Calculated properties

compound & system & method & remark & result \\
\hline
ZnSnO3 in non-crystalline form & reaction Zn-O + H2O → Zn-OH + H-O of one molecule with one Zn-O bond, at one 2 Å bond picked for a low transition state, with the attacked Zn bonded to 4 O, and the leaving O to 2 Zn and 1 Sn at angles of 97° and 125° to the bond & rev-vdW-DF2 on r²SCAN+rVV10 geometries & barely checked against measurements; a learned potential made the glass; other bonds change too; probably about 0.2 eV too low, to judge by coupled cluster on molecules; the search is unsure in glasses with a metal; includes the molecule's move from another atom, where it may react more easily & ETS − E(lowest state of the molecule beside the bond) 0.51 eV \\
SiO2 (amorphous, OH coverage 4.1 nm⁻²) & reaction O-H* + O-Al(acac)2* → (O)2Al(acac)* + Hacac (later ligand exchange; following O-H* + Al(acac)3 → O-Al(acac)2* + Hacac; the grafted Al is bonded to one O of the surface), 1.45 nm² cell & RPBE//r²SCAN+rVV10 & r2SCAN+rVV10 missed its lab check on barriers; may be largely strain; one patch of a glass that a learned potential made & energy barrier 1.03 eV; activation barrier for the reverse reaction, starting from the adsorbed products 0.23 eV; overall ΔE‡ including the desorption step (greatest rise from any state to any that follows it) 1.03 eV \\
bare (110) surface of In0.5Ga0.5As & etch step COF2(g) → COF (on 1 As) + F (on 1 In) (COF2 breaking its C-F bond), 1.46 nm² cell & r²SCAN+rVV10 & not checked against measurements; the alloy is an ordered stand-in; the path starts from an adduct; the saddle covers only a later part of the step & intrinsic activation barrier (referenced to the adsorbed reactants) 0.06 eV; TS energy relative to isolated reactants -0.52 eV; overall activation energy (maximum energy increase from any state to any subsequent state) 0.06 eV \\
otherwise H-covered Ge(110) & reaction I* + H* → HI(g) (recombinative desorption) at two top atoms that face each other across a trough (Ge-I and Ge-H), 1.36 nm² cell & rev-vdW-DF2//r²SCAN+rVV10 & r2SCAN+rVV10 missed its lab check on barriers; no saddle was found & reaction barrier 2.41 eV \\